Simulation summary

[harmonic transition-state theory on optB88-vdW//rev-vdW-DF2] the reaction SiHCl* → SiH* + Cl* on Co/Si-terminated CoSi2(110) (remark: the same calculation in rev-vdW-DF2 missed its lab check on barriers): decadic logarithm of the forward rate coefficient in s⁻¹ at 200 °C = 8.9, decadic logarithm of the forward rate coefficient in s⁻¹ at 300 °C = 9.5, decadic logarithm of the forward rate coefficient in s⁻¹ at 400 °C = 10.0, base-10 logarithm of the per-site reverse rate constant in s⁻¹ at 300 °C and unit coverages = 7.6
[r2SCAN+rVV10//rev-vdW-DF2] reaction Rh(Cp)* + O* → Rh(cyclo[CCHCHCHCH])* + OH* on Rh(100) (remark: the same calculation in rev-vdW-DF2 missed its lab check): activation energy relative to the separately adsorbed reactants = 1.48 eV
[DD-PBE0 on HSE06 geometries] sapphire (Al₂O₃), C–Si defect pair (C_Al–Si_Al), charge +1, spin 1/2, about C3 symmetry, nucleus: Al with 6 O at 1.82 to 2.17 Å, 3.0 Å from the atom with the most spin, mean of 3 alike: ²⁷Al CQ = 5.13 MHz, integrated spin magnetization in the atom's Voronoi volume = 0.003 electrons
[r²SCAN] oxygen vacancy near the a-SiO₂/β-Ga₂O₃(-201) interface, 1.0 Å into the β-Ga2O3 from interface 1, at a site bonded to 3 Ga, Fermi level at the VBM of β-Ga2O3, against O2 molecules (remark: one site in one model; not checked against measurements): defect formation energy in charge state +2 = 1.33 eV, defect formation energy in charge state +1 = 3.01 eV, defect formation energy in charge state 0 = 4.42 eV
[RPBE ΔSCF on r2SCAN+rVV10 geometries] (2×2)-O/Ru(0001) (0.25 ML, hcp hollow), surface O atom (bonded to 2 Ru, and to Ti of the adsorbate; 0.4 Å above the adsorbate-free surface's top heavy atom) beside intact adsorbed TiF4, coverage 0.99 per nm² (remark: its lab check passed, but had no case like this; a bond of the surface opens): EB(O 1s) (EF = 0, calibrated to one experimental line) = 530.07 eV
[DFT-LDA] bilayer WSSe along the AbA BcB → AbA CaC sliding path (bottom layer S-W-Se, top layer Se-W-S, read upward), at +4% biaxial strain, sites lettered from the bottom, anions in capitals (remark: not checked against measurements): shear domain wall energy γDW from the Frenkel-Kontorova model = 0.967 eV/nm, line energy of a tensile domain wall in the Frenkel-Kontorova model = 1.531 eV/nm, tensile domain wall thickness in the FK model = 5.46 nm
[r2SCAN molecular dynamics] rearranged form of amorphous Si3N4 with F and NH, recoil ejection of Si from the surface, kick along the outward normal to the Si atom, which has 4 Si-N bonds to the surface and lies 1.73 Å below the highest atom, 1.16 nm² cell at 0 K, one trajectory after a recoil of 18.44 eV (remark: a learned potential made the glass): height of the Si atom above its initial position at 51.32 fs = 3.52 Å, height of the Si atom above its initial position at 67.82 fs = 4.03 Å, height of the Si atom above its initial position at 90.32 fs = 4.52 Å
[HSE] HfO₂/SiO₂/Si₀.₇₅Ge₀.₂₅(001) (channel strained to Si), added Sb atom (bonded to 1 O at 2.02 Å, 1 Si at 2.56 Å and 1 Ge at 2.58 Å; 0.3 Å into the Si0.75Ge0.25 from the Si0.75Ge0.25/SiO2 interface at the channel's upper face) at a Si dangling bond (backed by one Ge, one O and one Si) with Sb in place of the Si (charge 0; 0.3 Å into the Si0.75Ge0.25 from the Si0.75Ge0.25/SiO2 interface at the channel's upper face) in a stack (remark: one small model of the interface; the alloy is an ordered stand-in): IAO atomic charge of antimony in the electronic ground state = 0.63 e
[GGA-PBEsol] α-cristobalite SiO2(101) with 4.9 single silanols per nm², band of the bend of OH bonded to Ru and Si (one mode per cell) at the reacting site before the step O-Ru(EtCp)* + N2H4 → O-Ru(NHNH2)* + EtCpH (earlier: Ru(EtCp)(dmpd) binds at O-H and loses dmpd as Hdmpd; dmpd = 2,4-dimethylpentadienyl), 1.6 nm² cell (remark: not checked against measurements; another conformer than in r2SCAN+rVV10): absolute IR intensity A per cell (E-field perpendicular to the surface) = 89 km/mol
[r2SCAN-D4//ωB97X-D3(BJ)] the product complex of the gas-phase ligand exchange Pt(CH3)F5 + Al(CH3)3 → Pt(CH3)2F4 + Al(CH3)2F, triplet (remark: not checked against measurements; a species has a lower, rearranged form; strong spin-orbit coupling is left out; a species is a high-lying triplet, not what would really form): H_rel (298 K, separated reactants as zero) = -579.3 kJ mol⁻¹
[optB88-vdW//rev-vdW-DF2] the reaction N2H4* → NH2NH* + H* on Mo(321) precovered with 10.8 F per nm², 1.11 nm² cell (remark: not checked against measurements; the layer rearranges into a higher form than its reference, and a lower one may exist): energy of reaction with all species adsorbed separately = -0.25 eV
[ωB97M-V/SMD//B3LYP-D4] the aqueous cleavage of the Ge-Si bond of GeH2(SiH3)-SiH3 (a cluster model of SiGe) by OH⁻, no further explicit waters, etchant at 1 mol/L, direct path with no adduct (remark: this method missed its lab check; with so few waters the separated reactants lie too high, so the etchant seems too reactive): G_rel of the reactant complex (RC) at 25 °C, with the infinitely separated reactants set to zero = 16.3 kJ mol⁻¹, Gibbs free energy of the intermediate (bond cleaved, new group on the central atom) relative to the separated reactants at 25 °C = 50.8 kJ mol⁻¹, Gibbs free energy change from the isolated reactants to the second transition state (hydrogen transfer) at 25 °C = 77.8 kJ mol⁻¹, Gibbs free energy of the product complex relative to the separated reactants at 25 °C = 13.7 kJ mol⁻¹
[r²SCAN] hydrogen interstitial near the heterointerface of an amorphous La₂O₃ film on amorphous HfO₂, 2.6 Å into the amorphous HfO2 from interface 1, bonded to 1 O at charge +1, bonded to 1 Hf + 2 La at charge -1 (remark: one site in one model; shallow levels aren't counted; its depth differs with its charge): stable charge state q at EF = EV (amorphous La₂O₃) = 1 e, most stable charge state when EF lies at the CBM of a-La₂O₃ = -1 e
[binary-encounter-Bethe (BEB) theory on G0W0 levels//ωB97X-D3(BJ)] gaseous IrF(CO)2, name: dicarbonylfluoroiridium (remark: not checked against measurements): Maxwellian EII rate coefficient at kT_e = 2 eV = 2.7e-16 m³/s, Maxwellian EII rate coefficient at kT_e = 3 eV = 2.2e-15 m³/s, Maxwellian EII rate coefficient at kT_e = 5 eV = 1.4e-14 m³/s, Maxwellian EII rate coefficient at kT_e = 10 eV = 7.8e-14 m³/s
[G0W0@ωB97X-D3(BJ)//ωB97X-D3(BJ)] gaseous SnCl2(OtBu), name: (tert-butoxo)dichlorotin (remark: not checked against measurements): electron binding energy of occupied level 1, numbered downward from the highest with degenerate levels taken together = 9.2 eV, electron binding energy of occupied level 2, numbered downward from the highest with degenerate levels taken together = 10.5 eV, electron binding energy of occupied level 3, numbered downward from the highest with degenerate levels taken together = 10.8 eV, electron binding energy of occupied level 4, numbered downward from the highest with degenerate levels taken together = 11.3 eV, electron binding energy of occupied level 5, numbered downward from the highest with degenerate levels taken together = 11.6 eV, electron binding energy of occupied level 6, numbered downward from the highest with degenerate levels taken together = 11.9 eV
[r2SCAN-D4//rev-vdW-DF2] gaseous Ga2(C5H9O2)2(C4H9)4 in the saturated vapor over solid Ga2(C5H9O2)2(C4H9)4 (C5H9O2 has SMILES [O-]CC1CCCO1, C4H9 has SMILES [CH2-]C(C)C), molecular crystal, space group P-1, 1 formula unit per primitive cell, hypothetical packing copied from the Al analogue (remark: the same calculation in rev-vdW-DF2 missed its lab check on differences between like compounds; melting and decomposition are ignored; this method overstates metal-organics' vapor pressures, on average over tenfold): mole fraction at T(P_vap = 1 Torr) = 1